DFT results

At the LDA level, stannite CuZn2GaSe4 (space group I-42m) (remark: doubtful: it includes the strain energy of another functional's geometry) shows a formation energy of -0.55 eV/atom.

According to r²SCAN+rVV10, AlBN₂ (space group Cm) (biaxial ε_∥ = -0.5%, (100) plane) has a calculated smallest direct gap of 4.170 eV.

According to MGGAC, Be3HgTe4 (space group P-43m) has a calculated band gap of 1.87 eV.

According to HSE06, rock-salt GaN (space group Fm-3m) has a calculated smallest direct gap of 4.224 eV. Experimentally, GaN (wurtzite, P63mc) has a band gap of 3.39 eV (298 K).